Ni2PdO4 (space group Cmmm) by HSE06 (remark: not the ground state) -> transverse acoustic velocity vT in polycrystalline form 3.394 km s⁻¹, θD from the mean sound velocity 510.6 K
pyrite-type SiN2, -2% axial strain in the [111] direction by PBEsol -> static dielectric constant 10.8